Calculated properties

Calculations on Ti3InN [Pm-3m] with r²SCAN yield a wavelength (dip in reflectance) of 720 nm and a reflectance (dip in reflectance) of 44 %.
With r²SCAN+rVV10, we obtain for In6GaBi2 [Amm2] an absorption of a small sphere in water (400 to 700 nm) of 7.0 μm²/μm³ and an absorption of a small sphere in water (700 to 1350 nm) of 2.1 μm²/μm³.